Calculated properties

## bare W(110) surface, reaction MoO2(acac)2 → C10H13MoO6* + H* (by C-H scission; MoO2(acac)2 = bis(acetylacetonato)dioxomolybdenum) at a full inhibitor layer of butanethiol (bound by BuSH → C4H9S* + ½ H2; 6.1 per nm²), less one molecule per cell,, A = 1.48 nm², P = 10 Pa
transition-state theory on rev-vdW-DF2//r²SCAN+rVV10 results
remark: not checked against measurements; an unconfirmed saddle; the reference layer relaxed to a lower form; with estimated vibrations
activation energy of the reaction from the adsorbed state, from the local Arrhenius slope at 250 °C: 1.32 eV
log10[k(250 °C)/s⁻¹] for the adsorbed precursor state reacting: -3.9
log10(k_rev/s⁻¹) at 250 °C: 9.1
log10 of the reaction probability at 250 °C: -15.8

## clean TiN(100) surface, reaction [C4H10N]* + Mo(CO)6 → [C4H10N]Mo(CO)5* + CO at a full inhibitor layer of butylamine (bound by BuNH2 → C4H10N* + ½ H2; 5.6 per nm²), less one molecule per cell,, A = 1.78 nm², P = 10 Pa
transition-state theory on rev-vdW-DF2//r²SCAN+rVV10 results
remark: not checked against measurements; from a constrained structure, not a true saddle; with estimated vibrations
activation energy of the reaction from the adsorbed state, from the local Arrhenius slope at 250 °C: 1.77 eV
log10[k(250 °C)/s⁻¹] for the adsorbed precursor state reacting: -3.9
log10(k_rev/s⁻¹) at 250 °C: 3.5
log10 of the reaction probability at 250 °C: -22.5

## aminated monoclinic HfO2(001), with 3.8 bridging NH2 and 3.8 bridging OH per nm², reaction Mo(CO)6 → Mo(CO)5* + CO, 1.06 nm² cell, gas at 10 Pa
transition-state theory on r²SCAN+rVV10 results
remark: this method missed its lab check on sticking probabilities; the slab has a lower form
activation energy of the reaction from the adsorbed state, from the local Arrhenius slope at 250 °C: 1.28 eV
log10 of the pre-exponential factor for the reaction from the adsorbed state in s⁻¹ at 250 °C: 13.0
log10[k(250 °C)/s⁻¹] for the adsorbed precursor state reacting: 0.6
log10(k_rev/s⁻¹) at 250 °C: 7.8
log10 of the reaction probability at 250 °C: -11.2

## bare Ru(0001), reaction TaCl5 → TaCl4* + Cl* at a full inhibitor layer of (dimethylamino)trimethylsilane (bound by SiMe3(NMe2) → SiC5H14N* + ½ H2; 1.9 per nm²), less one molecule per cell,, 1.57 nm² cell, gas at 10 Pa
transition-state theory on optB88-vdW//r²SCAN+rVV10 results
remark: not checked against measurements; an unconfirmed saddle; with estimated vibrations
activation energy of the reaction from the adsorbed state, from the local Arrhenius slope at 400 °C: 0.25 eV
log10[k(400 °C)/s⁻¹] for the adsorbed precursor state reacting: 11.4
log10(k_rev/s⁻¹) at 400 °C: 10.3
log10 of forward reaction events per site per second at 400 °C, disregarding the reverse reaction: 4.0

## CH3-terminated a-SiO2 (a proxy for SiOCH, with Si-CH3 and OH coverages of 2.8 and 1.4 nm⁻², respectively) holding the species formed in O-H* + WCl5 → O-WCl4* + HCl, reaction WCl4* + H2 → WHCl3* + HCl, A = 1.45 nm², P = 10 Pa
transition-state theory on rev-vdW-DF2//r²SCAN+rVV10 results
remark: not checked against measurements; one patch of a glass that a learned potential made; the reference surface relaxed to a lower form; the slab may have a lower form
activation energy of the reaction from the adsorbed state, from the local Arrhenius slope at 250 °C: 0.97 eV
log10[k(250 °C)/s⁻¹] for the adsorbed precursor state reacting: -0.3
log10(k_rev/s⁻¹) at 250 °C: 9.6
E_a for desorption of the gaseous product (Arrhenius, 250 °C): 0.24 eV
log10(k_des/s⁻¹) of the gaseous product at 250 °C: 12.4
log10 of the reaction probability at 250 °C: -12.4